At the r2SCAN+rVV10 level, an F atom (bonded to Si of the surface; one of 2 alike) of reacted ClF3 (split into CH3Cl (with CH3 from the slab, with no bond to the surface), CH3F (with CH3 from the slab, with no bond to the surface) and 2 × F (on Si)) on silylated SiO2 (α-cristobalite, (101) face) with 2.4 –OSi(CH₃)₃ and 2.4 residual OH per nm² (at a coverage of 0.61/nm²) (remark: one of several forms of this termination; other products may be lower) shows a F–Si bond length to the surface of 1.60 Å and a height h above the top non-H atom of the adsorbate-free slab of -1.5 Å. According to PBEsol at r2SCAN's lattice, a pair made of a Se substitutional and a F interstitial in Si (charge state +1, C1 symmetry) has a d(F–Si) at the defect (64-atom host supercell, 1 k-point) of 1.637 Å. According to RPBE at r2SCAN's lattice, a pair made of a F dopant on a C site and a P dopant on a C site in 4H-SiC (4H structure, charge state +1, defect point group C1) has a fluorine–silicon bond distance in the defect center of 1.695 Å.